Simulation summary

With PBEsol, we obtain for Y4GeBiSe2 (Cmmm) a V/N of 25.2 Å3/atom.
Calculations on Y4SeO2 (R-3m) (+1% biaxial strain parallel to (11-20)) with PET-OMat-S (machine-learned potential) yield a V/N of 20.0 Å3/atom.